Computed values

PET-OMat-S (machine-learned potential) gives Ba<sub>2</sub>Ag (space group I4/mcm, #140) (using the Ca<sub>2</sub>Ag cell parameters) a lowest optical phonon at the zone centre (negative if imaginary) of -45.70 cm⁻¹.
TASK gives HfAuIn (space group F-43m, #216) a hole mass (harmonic mean over directions) of 0.450 m_e.
DFT-HSE06 predicts that Mg<sub>3</sub>Ti<sub>4</sub>Al (space group P4/mmm, #123) has a volume of 18 Å³ per atom.
DFT-HSE06 gives Tl2SnPbSe3 (space group Cm) (on the lattice of Tl2SnPbS3) (remark: doubtful) a calculated band gap of 0.4 eV.